First-principles data

1. monoclinic HfO2 (P21/c), W on Hf's site, net spin 1 μB at charge +1 and 2 μB at charge 0: HISS configuration-coordinate difference ΔQ between the q = +1 and q = 0 equilibrium geometries 1.71 amu^½ Å, maximum ionic displacement between the +1 and 0 charge states 0.10 Å
2. zincblende indium monophosphide, indium vacancy, charge -1, spin 1, about C2v symmetry, nucleus: P with 3 In at 2.52 to 2.53 Å, 3.99 Å from the atom with the most spin, mean of 2 alike: HSE06 (remark: a lower, rearranged state exists; the ground state is unsure; the isotropic part lacks core polarization) ³¹P A-tensor principal component of least magnitude 57.6 MHz, intermediate-magnitude principal value of the ³¹P hyperfine tensor 58.7 MHz, ³¹P principal hyperfine coupling constant (largest in magnitude) 78.2 MHz
3. amorphous indium gallium zinc oxide with an atomic ratio of In:Ga:Zn = 5:1:6, O atom (bonded to 2 In and 1 Ga at 1.86 to 2.22 Å), defect-free, melt-quenched sample 1: r²SCAN (remark: such values missed their lab check; a learned potential made the glass) ¹⁷O quadrupolar coupling constant C_Q 3.64 MHz, quadrupolar asymmetry parameter ηQ 0.32
4. SiH₃Cl adsorbed on the (111) facet of NiSi₂ with Si as the terminating layer: r2SCAN+rVV10//rev-vdW-DF2 (remark: the same calculation in rev-vdW-DF2 missed its lab check) energy of adsorption (negative = exothermic) -0.30 eV, formation energy relative to SiH₄(g), HCl(g) and H₂(g) -1.09 eV
5. pristine Ru(0001), RuO4 adsorbed on a full inhibitor layer of methanesulfonic acid (bound by MeSO3H → CH3SO3* + ½ H2; 5.7 per nm²), less one molecule per cell,, slab cell with a surface area of 1.57 nm²: transition-state theory on r2SCAN+rVV10 (remark: not checked against measurements; with estimated vibrations) kB T² d ln k_des/dT for molecular desorption at 250 °C 3.21 eV, base-10 logarithm of the Arrhenius A factor for non-dissociative desorption in s⁻¹ at 250 °C 17.7, common logarithm of k_des in s⁻¹ for the molecularly adsorbed species leaving intact at 150 °C -20.6, common logarithm of k_des in s⁻¹ for the molecularly adsorbed species leaving intact at 250 °C -13.2, common logarithm of k_des in s⁻¹ for the molecularly adsorbed species leaving intact at 350 °C -8.3
6. pristine W(110), reaction Hf(NEtMe)4 → C12H31HfN4* + H* (by C-H scission; Hf(NEtMe)4 = tetrakis(ethylmethylamido)hafnium) at a full inhibitor layer of butanethiol (bound by BuSH → C4H9* + S* + ½ H2; 2.7 per nm²), in-plane cell area 1.48 nm², pressure of the gas 10 Pa: transition-state theory on r2SCAN+rVV10 (remark: not checked against measurements; the inhibitors move aside, over an unknown barrier; with estimated vibrations) activation energy for reaction out of the adsorbed state from the Arrhenius equation at 250 °C 0.95 eV, log10 of the prefactor of the reaction from the adsorbed state in s⁻¹ at 250 °C 9.4, decadic logarithm of the rate coefficient in s⁻¹ for reaction out of the adsorbed state at 250 °C 0.2, lg of the reactive collision probability at the surface at 250 °C -10.7
7. S-site-doped 2H-WS₂ (P63/mmc) with an atomic ratio P/(S + P) of 1.56% (5.7×10²⁰ cm⁻³), neutral dopants periodically arranged in the layered bulk, cell fixed to the undoped r2SCAN+rVV10 one, spin-orbit interaction omitted: TASK on r2SCAN+rVV10 geometries (remark: not checked against measurements) hole–dopant scattering potential (rms matrix element × cell volume) for states 0.57 Å⁻¹ apart and 0.52 eV from the band edge 120 eV Å³
8. amorphous SiO₂ with 4.1 OH/nm², reaction O-H* + HfI4 → O-HfI3* + HI, in-plane cell area 1.45 nm², pressure of the gas 10 Pa: transition-state theory on optB88-vdW//r2SCAN+rVV10 (remark: r2SCAN+rVV10 missed its lab check on sticking probabilities; one patch of a glass that a learned potential made; the adsorbed and transition states count from slightly different forms of the surface; the slab has a lower form) activation energy for reaction out of the adsorbed state from the Arrhenius equation at 250 °C 0.36 eV, decadic logarithm of the rate coefficient in s⁻¹ for reaction out of the adsorbed state at 250 °C 10.3
9. NbSi₂ (niobium disilicide) (P6₂22), off-center N on the Nb site: RPBE + defect scattering theory (remark: not checked against measurements) isotropic average of the dilute-limit defect resistivity per at.% 68.3 μΩ cm per at.%
10. wet-etch step in which H₃PO₄ in water breaks the In-P bond of the InP cluster model InCl₂(H₂O)-PH₂, 3 additional explicit waters, etchant concentration 1 mol/L, via initial coordination of the entering group to the metal: B3LYP-D4/C-PCM (remark: this method missed its lab check; the metal has fewer neighbors than in many solids, so may react far more easily than its film; the metal may hold too few waters; ωB97M-V's barriers on metals are below measured ones) ΔG(lower → upper point) at T = 25 °C using the barrier-determining pair from ωB97M-V 48.4 kJ mol⁻¹
11. YCuSi (P6₃/mmc), relaxed using the r2SCAN functional: HSE06 + Boltzmann transport with a constant mean free path (remark: the same calculation in r2SCAN missed its lab check; the mean Hall coefficient's sign depends on the scattering that is assumed) ordinary Hall coefficient R0 at 295 K in a weak field parallel to a (negative for electron-like carriers) -4.70 ×10⁻¹⁰ m³/C, initial slope dρ_H/dB of the ordinary Hall resistivity at 295 K for B ∥ c (negative if electron-like) -9.65 ×10⁻¹⁰ m³/C, low-field ordinary Hall constant at 295 K, averaged over field directions (positive if hole-like) -6.35 ×10⁻¹⁰ m³/C
12. gas-phase bond fission of BaF₂ yielding BaF + F: B2GP-PLYP-D3(BJ)//ωB97X-D3(BJ) (remark: not checked against measurements) dissociation energy at 0 K 5.95 eV
13. isolated neutral V–Hf atom pair, lowest electronic state found, relative to the separated-atom limit: scalar-relativistic MP2 (remark: not checked against measurements) interatomic potential energy U(r) at r = 0.35 Å 6142.8 eV, interatomic potential energy U(r) at r = 0.4 Å 4172.7 eV, interatomic potential energy U(r) at r = 0.45 Å 2892.9 eV, interatomic potential energy U(r) at r = 0.5 Å 2057.8 eV, interatomic potential energy U(r) at r = 0.6 Å 1109.7 eV, interatomic potential energy U(r) at r = 0.7 Å 622.7 eV
14. the aqueous cleavage of the Si-C bond of Si(OH)3-CH2SiH3 (a cluster model of SiC or SiCO) by OH⁻, 4 further explicit waters, etchant at 1 mol/L, associative path: ωB97M-V/C-PCM//B3LYP-D4 (remark: this method missed its lab check; the change with temperature is unreliable; B3LYP-D4 and ωB97M-V disagree, so the saddle may be misplaced) base-10 logarithm of the per-bond Eyring rate in s⁻¹ at 80 °C and an etchant concentration of 1 mol L⁻¹ -2.2
15. Hf₀.₅Zr₀.₅O₂:Ga (Pca2₁, 6.25% cation-site substitution, 1.56% of O sites vacant for charge balance), Hf₁₅Zr₁₅Ga₂O₆₃ SQS (one configuration), (001) film strained biaxially by 0%, collective polarization reversal, anions crossing the cation planes, Pbcm-mediated: r2SCAN+rVV10 average relative displacement of anions and cations on polarization reversal 0.745 Å, effective charge per anion over the polarisation reversal path -2.02 e
16. aqueous reaction of HF with Ti(OH)₃-NH₂ (a model cluster for the oxidised surface of titanium nitride) that breaks the Ti–N bond, 3 additional explicit waters, etchant concentration 1 mol/L, via initial coordination of the entering group to the metal: ωB97M-V/SMD//B3LYP-D4 (remark: this method missed its lab check; includes the metal's uptake of water; the metal may hold too few waters) reactant complex (RC) electronic energy relative to infinitely separated reactants -72.0 kJ mol⁻¹, electronic energy of the Ti–F bond-forming first transition state with respect to the separated reactants -54.5 kJ mol⁻¹, electronic energy ΔE of the intact-bond intermediate with a new non-aqua ligand on the metal, measured from the isolated reactants -110.5 kJ mol⁻¹, TS2 electronic energy (Ti-N bond breaks, vs. free reactants) -64.2 kJ mol⁻¹, Eel(product complex) − Eel(separated reactants) -107.0 kJ mol⁻¹
17. a free-standing (100) film of 8 cation layers cut from polar orthorhombic (Pca21) ZrO2, polar axis c, bare: LDA on r2SCAN+rVV10 geometries (remark: not checked against measurements) surface formation energy (mean of both faces) 1.75 J/m², total energy relative to the bulk m-phase (P21/c) 390.5 meV per cation, polymorph energy of the bulk from which the slab was cut, measured from the monoclinic (P21/c) bulk 40.1 meV per cation, absolute vacuum-level difference between the two surfaces 0.00 eV
18. the gas-phase ion-pair formation e⁻ + In(NMe2)3 → In(NMe2)2⁺ + NMe2⁻ + e⁻: PBE0-D3(BJ)//ωB97X-D3(BJ) (remark: not checked against measurements; a ground state's spin is unsure) thermodynamic threshold (T = 0 K) 8.14 eV
19. hydrogenated amorphous silicon carbonitride (a-SiCN:H, 39 at.% H, Si₃₆N₂₂C₂₈H₅₄ cell), reaction Si-C + NH3 → Si-NH2 + H-C of one molecule with one Si-C bond, at the transition state for a single 1.92 Å bond selected for its low TS energy, attacked Si coordinated by 2 N and 2 C, leaving C by 1 H and 3 Si at 93°, 102° and 146° to that bond: r2SCAN+rVV10 (remark: the glass is a bond-switching model) wavenumber of the imaginary mode with the remaining glass immobilised 677 cm⁻¹, distance between the attacked Si and the leaving C 2.58 Å, distance between the attacked Si and the N of the molecule 1.90 Å, N–H distance (N from the molecule, H the transferred atom) 1.13 Å, r(leaving C···transferred H) 1.59 Å
20. CaTiO₃ (perovskite, 8 f.u.) with La-for-Ca substitution (×2) and Ca vacancy (×1), lowest-energy configuration found, zero stress, space group Pmm2: PBEsol (remark: not checked against measurements) softest optical mode frequency at Γ (39 atoms per cell, LO-TO splitting not included) 56 cm⁻¹, maximum zone-center optical frequency ω_max for the 39-atom cell excluding LO-TO splitting 814 cm⁻¹
21. interstitial H in amorphous Ga-Zn oxide (Ga:Zn = 1:5), charge -1, with H bonded to Zn at 1.77 Å, Zn at 1.78 Å, and 2.58 Å from the nearest O: r²SCAN (remark: a learned potential made the glass; this method's wavenumbers just missed their lab check) highest harmonic vibrational frequency of H 1370 cm⁻¹, Bader charge on H -0.47 e
22. SiCl₂I₂ adsorbed on the (110) facet of tetragonal-phase MoSi₂ terminated by molybdenum and silicon: rev-vdW-DF2 (remark: this method missed its lab check on binding energies) G_ads (harmonic), 10 Pa, 200 °C -1.43 eV, G_ads (harmonic), 10 Pa, 300 °C -1.16 eV, G_ads (harmonic), 10 Pa, 400 °C -0.90 eV
23. tungstenite (tungsten(IV) sulfide) (P6₃/mmc), substitutional zinc on the tungsten site, growth conditions chosen to minimise the dopant's formation energy, chemical potentials of -1.95 eV (Zn) and -2.74 eV (W) referenced to the elements: r2SCAN+rVV10 with HSE06 band edges (remark: the defect may not keep this charge in a larger cell; not checked against measurements) defect formation energy at the valence band maximum (q = +2) 5.08 eV, defect formation energy at the valence band maximum (q = +1) 4.59 eV
24. amorphous In-Ga-Zn oxide (In:Ga:Zn = 1:1:4), Zn atom (bonded to 4 O; 3.64 Å from the defect) at an O vacancy (charge +2; the missing O was bonded to 2 Ga and 1 Zn; nearest metals Zn at 2.6 Å, Ga at 3.0 Å, Zn at 3.1 Å, Ga at 3.1 Å and In at 3.1 Å): LAK on r2SCAN geometries (remark: such values missed their lab check; a learned potential made the glass; includes a lasting rearrangement of the glass; the sign means little, as η is near 1) ⁶⁷Zn C_Q -16.6 MHz